First-principles data

With DFT-r2SCAN, we obtain for PdHfSb (No. 62) a mean interband ε2 from 800 to 2500 nm of 26.